[r2SCAN+rVV10] TlICl [#166]: net magnetization = 0.00 μB per atom
[r2SCAN] H5O2F [C2]: theoretical density = 1.36 g/cm³, E_compound − E_competing phases = 14 meV atom⁻¹, cohesive energy E_c = 3.49 eV/atom